First-principles data

DFT (r2SCAN) gives NbNiB in Pnma a K_0 of 271 GPa.
DFT (r2SCAN) gives MnSn3 in P-1 a K_0 of 45 GPa.
r²SCAN+rVV10 predicts that Sr2AuHgGeAs in Pmma has a K_0 of 57 GPa.
DFT (r2SCAN) predicts that KNiSb in Cmcm has a K_0 of 24 GPa.
DFT (r2SCAN) predicts that ScZn2 in P6_3/mmc has a K_0 of 92 GPa.
DFT (r2SCAN) predicts that Fe2CoIr3 in Cmmm has a K_0 of 252 GPa.
r²SCAN+rVV10 predicts that FeGa3O6 in C2/c has a K_0 of 189 GPa.
DFT (r2SCAN) predicts that MnCoB in Pnma has a K_0 of 199 GPa.
DFT (r2SCAN) gives Ag3VO4 in P21212 a K_0 of 76 GPa.
DFT (r2SCAN) predicts that Er2MoO5 in P4_2/m has a K_0 of 175 GPa.
r²SCAN+rVV10 predicts that AsTeCl in F-43m has a K_0 of 23 GPa.
DFT (r2SCAN) gives MgZn2GaN3 in R3m a K_0 of 150 GPa.